According to RPBE, the C–vacancy complex (C_i–v_Ti) in orthorhombic titanium silicide TiSi2 in Cmcm (remark: not checked against measurements; only metastable, as the same atoms are lower as a pair) has a formation energy relative to that of C's most stable site (extreme Ti-rich limit, where a native defect costs no energy) of 2.59 eV, a formation energy relative to that of C's most stable site (extreme Si-rich limit, where a native defect costs no energy) of 0.08 eV and a formation energy relative to that of C's most stable site (chemical potentials midway between their two extremes) of 0.95 eV.
According to r2SCAN, interstitial C next to a vacancy of Al in Al8Mo3 in C2/m (vacancy on the 4i Al site whose nearest neighbor is Al at 2.68 Å, cell with β = 101°) (remark: not checked against measurements) has a formation energy relative to that of C's most stable site (extreme Al-rich limit, where a native defect costs no energy) of 2.48 eV, a formation energy relative to that of C's most stable site (extreme Mo-rich limit, where a native defect costs no energy) of 1.44 eV and a formation energy relative to that of C's most stable site (chemical potentials midway between their two extremes) of 1.96 eV.
According to RPBE, an added C atom in PtAl2 in Fm-3m (having taken the site of one Pt, which it pushed off) (remark: not checked against measurements; a lower pair with a displaced host atom isn't counted) has a formation energy relative to that of C's most stable site (extreme Pt-rich limit, where a native defect costs no energy) of 0.00 eV, a formation energy relative to that of C's most stable site (extreme Al-rich limit, where a native defect costs no energy) of 1.30 eV and a formation energy relative to that of C's most stable site (chemical potentials midway between their two extremes) of 0.60 eV.
According to r2SCAN, the C–vacancy complex (C_i–v_Ti) in hexagonal titanium silicide Ti5Si3 in P6_3/mcm (Ti(4d) vacancy) (remark: not checked against measurements; a lower pair with a displaced host atom isn't counted; only metastable, as the same atoms are lower as a pair) has a formation energy relative to that of C's most stable site (extreme Ti-rich limit, where a native defect costs no energy) of 6.71 eV, a formation energy relative to that of C's most stable site (extreme Si-rich limit, where a native defect costs no energy) of 5.14 eV and a formation energy relative to that of C's most stable site (chemical potentials midway between their two extremes) of 5.92 eV.
At the RPBE level, the C–vacancy complex (C_i–v_Y) in hexagonal Al3Y intermetallic in P6_3/mmc (remark: not checked against measurements; probably only metastable against splitting into two defects) shows a formation energy relative to that of C's most stable site (extreme Al-rich limit, where a native defect costs no energy) of 1.12 eV, a formation energy relative to that of C's most stable site (extreme Y-rich limit, where a native defect costs no energy) of 4.19 eV and a formation energy relative to that of C's most stable site (chemical potentials midway between their two extremes) of 2.66 eV.
At the PBEsol level, the C–vacancy complex (C_i–v_Zr) in orthorhombic zirconium silicide ZrSi in Cmcm (remark: not checked against measurements) shows a formation energy relative to that of C's most stable site (extreme Zr-rich limit, where a native defect costs no energy) of 6.61 eV, a formation energy relative to that of C's most stable site (extreme Si-rich limit, where a native defect costs no energy) of 0.60 eV and a formation energy relative to that of C's most stable site (chemical potentials midway between their two extremes) of 2.72 eV.
According to PBEsol, the C–vacancy complex (C_i–v_Ru) in tetragonal Ru2Al3 intermetallic in I4/mmm (remark: not checked against measurements; a lower pair with a displaced host atom isn't counted; only metastable, as the same atoms are lower as a pair) has a formation energy relative to that of C's most stable site (extreme Ru-rich limit, where a native defect costs no energy) of 3.83 eV, a formation energy relative to that of C's most stable site (extreme Al-rich limit, where a native defect costs no energy) of 1.00 eV and a formation energy relative to that of C's most stable site (chemical potentials midway between their two extremes) of 2.09 eV.